Computed values

Formula	Symmetry	Method	Volume [Å³/atom]
orthorhombic LiLaRh4B4	F222	r²SCAN	14.3
tetragonal U3ZrN4Te2	P4/mmm	r²SCAN	19.2